First-principles data

Cd2SeTe (001) with an Os overlayer
functional: r²SCAN
γ_int: 1.91 J/m2

single-layer PtSe2/PdTe2 interface
functional: r2SCAN+rVV10
unrelaxed W_sep: 0.294 J/m2
interfacial spacing: 3.24 Å
contact work function: 4.80 eV
E_vac(with sheet) − E_vac(without sheet): 0.0754 eV

NbIr3 (110) (Pm-3m)/GaGeTe (0001) (R-3m)
functional: r2SCAN+rVV10
remark: this method failed a lab check: work of separation
work of separation per unit area: 1.47 J/m2

CsAuCl3 (112) (I4/mmm)/Si (110) (Fd-3m) heterojunction
functional: r2SCAN+rVV10 with HSE06 band edges
valence-band offset (film minus the substrate): -0.191 eV
conduction-band offset (film minus the substrate): -0.468 eV